First-principles data

RPBE run on selenium impurity at the CSL Σ9 (221)[1-10] symmetric tilt boundary in fcc copper, areal solute density 1/0.77 nm⁻² (remark: the same calculation in r2SCAN missed its lab check) finished: segregation energy at the most stable site, relative to a substitutional site in bulk Cu (negative = favorable segregation) = -0.49 eV
r²SCAN run on interfacial Ti in the Cu(111)/N-TiN(111) coincidence interface (N-terminated TiN), solute on an Cu site 0.3 Å from the interface, one per 0.66 nm², 4:3 cell match, 30° rotation, TiN strain -2.4% and -2.4% (remark: not checked against measurements; an idealized interface, with no sites tried inside the TiN; the two sides sheared, so it depends on the coverage) finished: E_seg relative to a substitutional site in bulk Cu (negative if bound) = -2.63 eV